Calculated properties

SrWF6 (space group P312) | r2SCAN | heat of formation: -3.05 eV per atom
Ni2PdSn (space group P63/mmc) | PBEsol | K_0: 169 GPa
Tl2HSBr (space group P21/m), uniaxial strain ε = +2% along [100] | HSE06 | calculated band-gap energy: 2.45 eV
ordered Sr0.5Ca0.5PtGa (space group P-3m1) | MACE-MPA-0 (machine-learned potential) | heat of formation: -0.86 eV per atom
BaRhCoP2 (space group I-4m2), on the lattice of BaRhCoAs2 | PBEsol (remark: without LO-TO splitting) | highest Γ-point phonon frequency: 363 cm⁻¹
CdPSeTe2 (space group C2/m) | TASK | electron effective mass: 0.45 m_0
ScSnIO6 (space group P312) | HISS | mean atomic volume: 14.1 Å3/atom
MgZr3 (space group Pmm2) | rev-vdW-DF2 | avg. Fermi velocity v_F: 2.066 10⁵ m/s